## BaSn$_{2}$Ge$_{2}$ in #139, Sr$_{\mathrm{Ba}}$ defect, 1 in 5
PBEsol results
N(E) within ~0.4 eV of E$_{F}$: 0.384 states/eV per atom

## Ca2SnO4 in Pbam, Be substituting for Sn, 1 in 4
HSE06 results
cell length a: 5.816 Å
b-axis length: 9.418 Å
c-axis lattice parameter: 3.302 Å
doped-site bond distance d$_{avg}$, averaged over the 6 nearest neighbours: 2.136 Å
change in cell volume per atom: -0.831 %

## Hf$_{3}$Te$_{2}$ in #139, Zn$_{\mathrm{Hf}}$ defect (10-fold site), 1 in 15
r2SCAN+D3(BJ) results
N(E) within ~0.4 eV of E$_{F}$: 0.484 states/eV per atom

## BaMgPdAl in R3m, Ge substituting for Al, 1 in 8
MS-PBEl results
remark: doubtful: it includes the strain energy of another functional's geometry
substitution energy E$_{sub}$: -0.51 eV

## Sc3CoAl3Sn2 in P-62m
r2SCAN results
E$_{form}$: -0.61 eV atom⁻¹

## ZrNi$_{2}$Sn(10-10) surface in #194, 11.0 Å film
HSEsol results
N(E) within ~0.2 eV of E$_{F}$: 0.502 states/eV per atom

## ZnSb2 in P21/c, (001) surface, 8.6 Å film
r2SCAN results
VBM depth below vacuum: 4.69 eV

## SrLa$_{2}$O$_{4}$ in #227, Sc$_{\mathrm{La}}$ defect, 1 in 8
HSE12 results
computed maximum gap around the Fermi energy: 5.373 eV
computed gap between the highest occupied and lowest unoccupied levels: 5.373 eV

## WMn2Si in Fm-3m, Mo substituting for W, 1 in 8
r2SCAN results
cell length a: 5.748 Å
doped-site bond distance d$_{avg}$, averaged over the 8 nearest neighbours: 2.489 Å
change in cell volume per atom: -0.049 %

## Zr$_{4}$Co$_{7}$Ge$_{6}$ in #229, V$_{\mathrm{Ge}}^{0}$ defect, 34-atom cell, from the pure elements
GAM results
remark: doubtful: it includes the strain energy of another functional's geometry
defect formation energy: 4.30 eV

## monoclinic RhBi$_{2}$(0 0 1) surface, 6.2 Å film
PBEsol results
WF: 3.86 eV

## Ni4AgIn in F-43m, Au substituting for Ni, 1 in 16
BEEF-vdW results
remark: not the ground state; doubtful: it includes the strain energy of another functional's geometry
substitution energy E$_{sub}$: 0.34 eV

## WMoSTe3 in P21/m, sheet, 1 layer
HSEsol results
computed E$_{gap}$: 1.60 eV

## Al$_{8}$NP$_{7}$ in #115, P$_{\mathrm{N}}^{0}$ defect, 64-atom cell, from the pure elements
r2SCAN results
defect formation energy: 0.53 eV

## Hg$_{2}$Zn$_{4}$STe$_{5}$ in #8, V$_{\mathrm{Zn}}^{0}$ defect (site 4 of 4), 36-atom cell
r2SCAN results
computed maximum gap around the Fermi energy: 0.794 eV
computed gap between the highest occupied and lowest unoccupied levels: 0.000 eV

## ScPd5Zn4 in P4/mmm, (110) surface, 9.0 Å film
PBEsol results
WF: 4.48 eV

## Sr$_{2}$Pt$_{3}$AuGa$_{4}$ in #21, Si$_{\mathrm{Ga}}$ defect (site 2 of 3), 1 in 12
BEEF-vdW results
remark: doubtful: it includes the strain energy of another functional's geometry
substitution energy E$_{sub}$: 0.06 eV

## ScAlO$_{3}$ perovskite, Ba$_{\mathrm{Sc}}$ defect, 1 in 8
vdW-DF-cx results
total spin magnetic moment of the cell: 1 Bohr magnetons
largest atomic spin magnetic moment: 0.205 Bohr magnetons

## Co$_{2}$PtNi$_{2}$, slab model of the (10-11) surface, about 9 Å thick (on the ordered crystal's own axes), with Mn for the outermost Co
PBEsol+SOC results
N(E) within ~0.2 eV of E$_{F}$: 1.262 states/eV per atom
largest atomic spin magnetic moment: 3.704 Bohr magnetons
maximum absolute m$_{orb}$ over all atomic sites: 0.098 Bohr magnetons

## Au$_{2}$Ag in #139, Cd$_{\mathrm{Ag}}$ defect, 1 in 9
PBEsol results
substitution energy E$_{sub}$: -0.31 eV

## Nb$_{3}$Si$_{2}$ in #127, Ga$_{\mathrm{Nb}}$ defect (4-fold site), 1 in 18
r2SCAN+SOC results
N(E) within ~0.4 eV of E$_{F}$: 0.470 states/eV per atom

## CaBiSbO$_{4}$ in #8
SevenNet-l3i5 (machine-learned potential) results
cell volume per atom: 17.4 A^3/atom

## MnAl$_{2}$Ga in #136
LDA results
remark: doubtful: it includes the strain energy of another functional's geometry
ΔH$_{mix}$ relative to MnGa$_{3}$ (P42/mnm) and MnAl$_{3}$ (P42/mnm): -20.73 meV atom⁻¹

## LuSc$_{3}$C$_{3}$ in #9
HSE06 results
cell volume per atom: 14.0 A^3/atom

## Hf$_{2}$RuRh(1 1 0) surface in #225, 9.1 Å film
r2SCAN results
WF: 4.32 eV

## La$_{2}$PdAs(0 0 1) surface in #63, 8.7 Å film
PBEsol results
computed E$_{gap}$: 0.00 eV

## ordered Cd$_{0.5}$Hg$_{0.5}$Te in #14, 2D sheet, 1 layer
GAM results
directionally averaged hole effective mass (harmonic mean): 0.634 m_0

## Ga$_{5}$AlP$_{2}$Sb$_{4}$ in #1, V$_{\mathrm{Ga}}^{0}$ defect (site 3 of 3), 24-atom cell, from the pure elements
r2SCAN results
remark: doubtful
defect formation energy: 2.72 eV

## LaSc$_{3}$Zn$_{4}$ in #123, Ta$_{\mathrm{Sc}}$ defect (site 2 of 3), 1 in 12
PBEsol results
N(E) within ~0.4 eV of E$_{F}$: 0.909 states/eV per atom

## Ca$_{3}$Zn$_{2}$Ga(1 1 0) surface in #123, 5.1 Å film
N12 results
WF: 2.57 eV

## ordered In$_{0.75}$Al$_{0.25}$As in #6, Cd$_{\mathrm{Al}}$ defect (site 1 of 2), 1 in 4
PBEsol+U results
remark: doubtful
total spin magnetic moment of the cell: 0.234 Bohr magnetons
largest atomic spin magnetic moment: 0.035 Bohr magnetons

## GeAsSe in #12, 2D sheet, 5 layers
HSE06+D3 results
VBM depth below vacuum: 5.24 eV